First-principles data

Within r2SCAN+rVV10, Ba₃GaSb [C2/m, no. 12] is found to have a formation energy of -0.79 eV/atom.
Within r²SCAN, Cs₈Ta₆O₁₉ [I4/m, no. 87] is found to have a formation energy of -2.77 eV/atom.
Sc₂PtGe₂ [P4/mbm, no. 127] was studied in r²SCAN, where its formation energy equals -1.01 eV/atom.
NiAs-type MnSb was studied in r²SCAN, where its formation energy equals -0.23 eV/atom. In the lab, it shows a formation enthalpy of -27.2 kJ/mol (hexagonal, 298 K).
BaAl₂Te₄ [I4/m, no. 87] was studied in r2SCAN+rVV10, where its formation energy equals -0.99 eV/atom.
Within r²SCAN, Ta₆NbMo₅ [Cmmm, no. 65] is found to have a formation energy of -0.16 eV/atom.
Nd(SH)₂Cl [P2₁/m, no. 11] was studied in r²SCAN, where its formation energy equals -1.36 eV/atom.
Within r²SCAN, La₈CoCu₂ [C2/m, no. 12] is found to have a formation energy of -0.04 eV/atom.
Sc3CuAl3Si2 [P-62m] was studied in r²SCAN, where its formation energy equals -0.66 eV/atom.
Na₂SnTeO₆ [P-31c, no. 163] was studied in r²SCAN, where its formation energy equals -1.65 eV/atom.
LaAuTe [P4/nmm] was studied in r2SCAN+rVV10, where its formation energy equals -1.31 eV/atom.
La₂Zn₄Al₃Sn [P-4m2, no. 115] was studied in r²SCAN, where its formation energy equals -0.47 eV/atom.
Within r2SCAN+U, MgMn₂Sb₄O₁₂ [P1, no. 1] is found to have a formation energy of -1.79 eV/atom.
Within r²SCAN, SrY₂RhO₆ [P2₁/c, no. 14] is found to have a formation energy of -2.73 eV/atom.
NaLaEuF₆ [P3, no. 143] was studied in r²SCAN, where its formation energy equals -4.04 eV/atom.
Ba₂AgAuP₂ [P-6m2, no. 187] was studied in r2SCAN+rVV10, where its formation energy equals -0.96 eV/atom.
BaAg₂SiTeSe₃ [Cm, no. 8] was studied in r2SCAN+rVV10, where its formation energy equals -0.83 eV/atom.
Within r²SCAN, KLi₂Sc₃S₆ [C2/m, no. 12] is found to have a formation energy of -1.97 eV/atom.
C₂₀H₂₀MnN₆O₁₀ [P-1, no. 2] was studied in r2SCAN+rVV10, where its formation energy equals -0.34 eV/atom.
Within r²SCAN, CaHfAs2 [R-3m] is found to have a formation energy of -1.36 eV/atom.
BaP2 [C2/m] was studied in r2SCAN+rVV10, where its formation energy equals -0.88 eV/atom.
Within r²SCAN, RbSn₂(AsO₄)₃ [R-3c, no. 167] is found to have a formation energy of -1.61 eV/atom.
Within r²SCAN, SnTaV3O12 [R3c] is found to have a formation energy of -2.52 eV/atom.
Ag₄Zn₅Ga₂ [P2/m, no. 10] was studied in r²SCAN, where its formation energy equals 0.02 eV/atom.
Within r²SCAN, Pt14CuIn [Amm2] is found to have a formation energy of -0.10 eV/atom.
Within r2SCAN+rVV10, GdNb₆Cl₁₈ [R-3, no. 148] is found to have a formation energy of -1.79 eV/atom.
Within r2SCAN+U, Mn₂ZrF₈ [C2/m, no. 12] is found to have a formation energy of -3.41 eV/atom.
C₃₀H₁₈N₁₀PtS₆ [P-1, no. 2] was studied in r2SCAN+rVV10, where its formation energy equals 0.08 eV/atom.
Within r²SCAN, Cu₂AlSnSe₄ [I-42m, no. 121] is found to have a formation energy of -0.49 eV/atom.
YSc₂Al₉ [P4/mmm, no. 123] was studied in r²SCAN, where its formation energy equals -0.46 eV/atom.
Within r2SCAN+rVV10, La₃NSe₂ [C2/c, no. 15] is found to have a formation energy of -1.97 eV/atom.
Eu2CdP2 [Cmc21] was studied in r2SCAN+rVV10, where its formation energy equals -1.13 eV/atom.